First-principles data

DFT-HSE06 gives O_i point defect near the interface of a-HfO2 on a-InGaZn4O7 (0.3 Å into amorphous HfO2 from interface 2, bonded to 1 O at charge +2 and to 1 Hf + 1 In + 1 Zn at charge -2) (remark: one site in one model; the glass itself may hold the carrier; includes a wider rearrangement of the stack; not converged with the cell's size; its depth differs with its charge; this method missed its lab check) a transition level above valence band of amorphous InGaZn4O7 (+2/+1) of 0.70 eV, a transition level below conduction band of amorphous InGaZn4O7 (+2/+1) of 1.77 eV, a transition level above valence band of amorphous HfO2 (+2/+1) of 0.71 eV and a transition level below conduction band of amorphous HfO2 (+2/+1) of 4.84 eV.

TASK gives V_O with added N near the a-Al2O3/a-InGaZn4O7 interface (a-Al2O3 side of interface 1, d = 1.9 Å) (remark: one site in one model; one charge is only metastable; the glass itself may hold the carrier; includes a wider rearrangement of the stack; the same calculation in HSE06 missed its lab check) a transition level above valence band of amorphous InGaZn4O7 (+5/+4) of -0.43 eV.